Computed values

crystal  symmetry  case  theory  result
TaRh6Pt5  Cmmm  -  hybrid DFT (HSE06)  density of electronic states g(E) within roughly 0.4 eV on either side of the Fermi level 0.725 states/eV per atom
ordered PtSe$_{1.2}$Te$_{0.8}$  P3m1, #156  phosphorus substituting for selenium (site 4 of 6), 1 of 18 replaced  rVV10  density of electronic states g(E) within roughly 0.4 eV on either side of the Fermi level 0.333 states/eV per atom
antiperovskite PtFe$_{3}$N  -  carbon substituting for nitrogen, 25% C-doped  DFT (LDA)  density of electronic states g(E) within roughly 0.4 eV on either side of the Fermi level 1.154 states/eV per atom; spin polarisation near the Fermi level -18.77 %; net magnetic moment of the simulation cell (spin only) 26.05 μ_B; max. atomic spin moment m$_{s}$ 1.942 μ_B
C15 Cr$_{2}$Ti  -  ruthenium substituting for chromium, 1 of 16 replaced  DFT (r2SCAN)  density of electronic states g(E) within roughly 0.4 eV on either side of the Fermi level 0.616 states/eV per atom
Ca$_{2}$Zn$_{3}$Al intermetallic  P6$_{3}$/mmc, #194  -  hybrid DFT (HSE06)  density of electronic states g(E) within roughly 0.4 eV on either side of the Fermi level 0.331 states/eV per atom
yttrium manganese nickel phosphide Y$_{2}$MnNi$_{4}$P$_{3}$  P$\bar{4}$m2, #115  neutral vacant nickel site (site 2 of 3), periodic cell with 40 atoms  hybrid DFT (HSE06)  density of electronic states g(E) within roughly 0.4 eV on either side of the Fermi level 0.323 states/eV per atom; spin polarisation near the Fermi level 3.58 %; net magnetic moment of the simulation cell (spin only) 19.23 μ_B; max. atomic spin moment m$_{s}$ 4.034 μ_B
calcium scandium sulfide CaScS$_{2}$  R$\bar{3}$m, #166  neutral nitrogen in an interstitial position, periodic cell with 28 atoms  r2SCAN+D3(BJ)-ATM  density of electronic states g(E) within roughly 0.4 eV on either side of the Fermi level 0.326 states/eV per atom
TiSnSSe3  -  sheet  hybrid DFT (HSE06)  density of electronic states g(E) within roughly 0.4 eV on either side of the Fermi level 0.113 states/eV per atom